evGW0 from r2SCAN run on orthorhombic ScAsSe₂S [Pnma] finished: lowest direct quasiparticle bandgap at the evGW₀ level = 1.68 eV
evGW0 from r2SCAN run on tetragonal MgGa₂GeN₄ [I-42m] finished: lowest direct quasiparticle bandgap at the evGW₀ level = 3.96 eV